DFT results

Hf4O4TeS3 (space group I4mm), I4mm order with 43% unlike pairs | rev-vdW-DF2 | relative energy taking the I4mm atomic ordering with 57% unlike-species pairs as zero: -0.002 meV per atom